## ordered Ta0.25Nb0.75Ru(010) slab (Cmmm, #65), 12.0 Å slab
DFT (PBE) results
average distance from each atom to its closest neighbor: 2.644 Å
geometric slab thickness excluding atomic radii: 11.13 Å
closest atom–atom distance: 2.584 Å

## Ag2PdO2(010) slab (Immm, #71), 11.4 Å slab
r2SCAN meta-GGA results
average distance from each atom to its closest neighbor: 2.138 Å
geometric slab thickness excluding atomic radii: 9.123 Å
closest atom–atom distance: 2.041 Å

## Zn5S4Se (Cm), (010) surface, 7.7 Å film
DFT (PBEsol) results
average distance from each atom to its closest neighbor: 2.281 Å
geometric slab thickness excluding atomic radii: 6.339 Å
closest atom–atom distance: 2.249 Å

## Cd2Hg2ZnS5 (Imm2), (100) surface, 4.1 Å film
DFT (PBEsol) results
average distance from each atom to its closest neighbor: 2.393 Å
geometric slab thickness excluding atomic radii: 2.630 Å
closest atom–atom distance: 2.245 Å

## LaGa2, (10-11) film, ≈9 Å thick, Ga → Li substitution at the outermost Ga sites
DFT (PBE) results
average distance from each atom to its closest neighbor: 2.794 Å
thickness between the outermost atoms: 7.715 Å
substituent–host nearest-neighbor distance in the film: 2.636 Å

## LiAuCuIn(110) slab (F-43m, #216), 4.4 Å slab
DFT (PBEsol) results
average distance from each atom to its closest neighbor: 2.651 Å
geometric slab thickness excluding atomic radii: 3.314 Å
closest atom–atom distance: 2.567 Å

## L12 Fe3Ge(111) slab, 4.1 Å slab
DFT (PBEsol) results
average distance from each atom to its closest neighbor: 2.449 Å
geometric slab thickness excluding atomic radii: 2.531 Å
closest atom–atom distance: 2.411 Å

## PdAg3 (Pnnm), (100) surface, 10.0 Å film
DFT (PBE) results
average distance from each atom to its closest neighbor: 2.836 Å
geometric slab thickness excluding atomic radii: 8.915 Å
closest atom–atom distance: 2.812 Å

## B2 CoFe(110) slab (Pm-3m, #221), 11.9 Å slab
DFT (PBEsol) results
average distance from each atom to its closest neighbor: 2.391 Å
geometric slab thickness excluding atomic radii: 9.962 Å
closest atom–atom distance: 2.324 Å

## clinocervantite (SbO2), (001) surface plane, 6.5 Å slab
DFT (PBEsol) results
average distance from each atom to its closest neighbor: 1.949 Å
geometric slab thickness excluding atomic radii: 6.576 Å
closest atom–atom distance: 1.930 Å

## TaSi2(001) slab (I4/mmm, #139), 12.2 Å slab
DFT (PBEsol) results
average distance from each atom to its closest neighbor: 2.575 Å
geometric slab thickness excluding atomic radii: 10.38 Å
closest atom–atom distance: 2.523 Å

## LaCuCoGe2 (I-4m2), (100) surface, 8.3 Å film
DFT (PBEsol) results
average distance from each atom to its closest neighbor: 2.447 Å
geometric slab thickness excluding atomic radii: 6.510 Å
closest atom–atom distance: 2.333 Å

## MnZnTe2 (P-3m1), (10-10) surface, 10.7 Å film
DFT (PBE) results
average distance from each atom to its closest neighbor: 2.837 Å
geometric slab thickness excluding atomic radii: 9.705 Å
closest atom–atom distance: 2.813 Å

## FeNiSi2(001) slab (P21, #4), 13.4 Å slab
DFT (PBE) results
remark: doubtful
average distance from each atom to its closest neighbor: 2.293 Å
geometric slab thickness excluding atomic radii: 12.58 Å
closest atom–atom distance: 2.236 Å

## zeta-Fe2N-type CV2(010) slab, 11.4 Å slab
DFT (PBEsol) results
average distance from each atom to its closest neighbor: 1.965 Å
geometric slab thickness excluding atomic radii: 9.803 Å
closest atom–atom distance: 1.917 Å

## In3NPAs(11-20) slab (P3m1, #156), 8.1 Å slab
DFT (PBE) results
average distance from each atom to its closest neighbor: 2.362 Å
geometric slab thickness excluding atomic radii: 7.256 Å
closest atom–atom distance: 2.101 Å

## YScIn2N4 (C2/m), (010) surface, 5.0 Å film
DFT (PBE) results
average distance from each atom to its closest neighbor: 2.234 Å
geometric slab thickness excluding atomic radii: 3.345 Å
closest atom–atom distance: 2.084 Å

## In3P2Sb(11-20) slab (P3m1, #156), 8.6 Å slab
DFT (PBEsol) results
average distance from each atom to its closest neighbor: 2.575 Å
geometric slab thickness excluding atomic radii: 7.706 Å
closest atom–atom distance: 2.514 Å

## Hg (Im-3m), (001) surface, 3.8 Å film
DFT (PBE) results
average distance from each atom to its closest neighbor: 3.477 Å
geometric slab thickness excluding atomic radii: 2.164 Å
closest atom–atom distance: 3.477 Å

## WSSe (R3m, #160), sheet, 3 ML
PBE+D3(BJ) results
average distance from each atom to its closest neighbor: 2.454 Å
thickness between the outermost atoms: 15.70 Å
average interlayer distance d: 6.221 Å

## Ga2NP(11-20) slab (P3m1, #156), 3.6 Å slab
DFT (PBE) results
average distance from each atom to its closest neighbor: 1.960 Å
geometric slab thickness excluding atomic radii: 2.737 Å
closest atom–atom distance: 1.843 Å

## HfTaN2 (P-6m2), (11-20) surface, 6.0 Å film
DFT (PBEsol) results
average distance from each atom to its closest neighbor: 2.083 Å
geometric slab thickness excluding atomic radii: 4.483 Å
closest atom–atom distance: 1.997 Å

## ordered Sn0.5Ge0.5O2(100) slab (Pmn21, #31), 7.7 Å slab
DFT (PBEsol) results
average distance from each atom to its closest neighbor: 1.902 Å
geometric slab thickness excluding atomic radii: 6.682 Å
closest atom–atom distance: 1.766 Å

## B20 CrSi(001) slab, 6.8 Å slab
DFT (PBEsol) results
remark: doubtful
average distance from each atom to its closest neighbor: 2.300 Å
geometric slab thickness excluding atomic radii: 5.395 Å
closest atom–atom distance: 2.185 Å

## BaCuP(11-20) slab (P63/mmc, #194), 4.2 Å slab
DFT (PBE) results
average distance from each atom to its closest neighbor: 2.513 Å
geometric slab thickness excluding atomic radii: 2.421 Å
closest atom–atom distance: 2.197 Å

## Pb2SnSe3(11-20) slab (P-3m1, #164), 6.4 Å slab
r2SCAN meta-GGA results
average distance from each atom to its closest neighbor: 2.879 Å
geometric slab thickness excluding atomic radii: 4.261 Å
closest atom–atom distance: 2.780 Å

## MoSiC2(10-10) slab (P63mc, #186), 13.4 Å slab
DFT (PBEsol) results
average distance from each atom to its closest neighbor: 1.900 Å
geometric slab thickness excluding atomic radii: 12.31 Å
closest atom–atom distance: 1.801 Å

## ordered W0.5Mo0.5S2, sheet
DFT (PBEsol) results
average distance from each atom to its closest neighbor: 2.402 Å
thickness between the outermost atoms: 3.462 Å
cell length a: 3.144 Å
cell parameter along the b axis: 5.655 Å
average nearest-neighbor distance around S (CN = 3): 2.425 Å

## Cu(111) slab (Fm-3m, #225), 12.6 Å slab
DFT (PBE) results
average distance from each atom to its closest neighbor: 2.558 Å
geometric slab thickness excluding atomic radii: 10.46 Å
closest atom–atom distance: 2.557 Å

## TiSiO4 (Cmmm), (100) surface, 9.4 Å film
DFT (PBE) results
average distance from each atom to its closest neighbor: 1.796 Å
geometric slab thickness excluding atomic radii: 8.789 Å
closest atom–atom distance: 1.707 Å

## AgInBi(100) slab (Imm2, #44), 6.4 Å slab
DFT (PBEsol) results
average distance from each atom to its closest neighbor: 2.879 Å
geometric slab thickness excluding atomic radii: 6.138 Å
closest atom–atom distance: 2.811 Å

## InAl2As3 (Imm2), (010) surface, 6.2 Å film
DFT (PBE) results
average distance from each atom to its closest neighbor: 2.503 Å
geometric slab thickness excluding atomic radii: 4.815 Å
closest atom–atom distance: 2.466 Å